Computed values

Formula & Space group & Theory & Remark & Mixing energy relative to KSn3P3 and KSi3P3 in the Pnma structure [meV atom⁻¹] \\
\hline
orthorhombic KP3SiSn2 & Pmc21 & r2SCAN meta-GGA & doubtful: it includes the strain energy of another functional's geometry & 38.35 \\